First-principles data

Mn4 Nb5 Ru1 (#123) was studied in HISS, where its DOS within ~0.2 eV of EF equals 0.310 states/eV per atom.

The (100) facet of Ir1 Mg2 Si2 (#127) (t_film = 9.3 Å) was studied in HSE12s+SOC, where its DOS within ~0.2 eV of EF equals 0.344 states/eV per atom.